| Crystal | System | Functional | Remark | Result |
|---|---|---|---|---|
| (-111)-oriented β-ZrF4 surface | surface area of 1.80 nm² per cell | r2SCAN+rVV10 | - | highest occupied level of the slab (relative to vacuum) -10.10 eV; lowest unoccupied level of the slab (relative to vacuum) -4.57 eV |
| amorphous InGaZnO4 generated with a cooling rate of 270 K/ps | O atom (neighbours Zn at 1.84 Å (which has 3 O), In at 2.09 Å (6 O), In at 2.11 Å (6 O); 3.0 Å from the defect) at an O vacancy (charge 0; the missing O was bonded to 1 In, 1 Ga and 2 Zn; nearest metals Ga at 1.7 Å, In at 1.8 Å, Zn at 2.5 Å, Zn at 2.6 Å and Ga at 3.4 Å) | LAK with a full core hole on r2SCAN geometries | such values missed their lab check; a learned potential made the glass | shift of the onset of the O K-edge absorption (relative to the same atom without the defect) -0.14 eV; shift of the centroid of the O K-edge absorption (relative to the same atom without the defect) -0.07 eV |
| hydroxylated monoclinic HfO2(-111), with 2.3 terminal OH and 2.3 bridging OH per nm² | band of the bend of OH bonded to two Hf (the higher in wavenumber of 2 such; one mode per cell) at the reacting site before the step Mo(CO)6 → Mo(CO)5* + CO, 1.3 nm² cell | DFT (PBEsol) | not checked against measurements | infrared intensity (per cell, field normal to the surface) 0.0 km/mol |
| CH3CHOH adsorbed on the Ru (0001) facet | - | optB88-vdW//rev-vdW-DF2 | the same calculation in rev-vdW-DF2 missed its lab check | formation energy (against CH4(g), H2O(g) and H2(g)) 1.26 eV |